formula & space group & method & remark & result \\
\hline
CrIr3 & Pm-3m & vdW-DF-C09 & doubtful: the average over energy may be far from the value at the Fermi level itself, and can even change the other way & density of states within about 0.4 eV of the Fermi level 0.754 states/eV per atom; spin polarisation near the Fermi level 36.60 % \\
CoTaTe₅ & Cmcm & PBEsol & - & density of states within about 0.4 eV of the Fermi level 0.607 states/eV per atom \\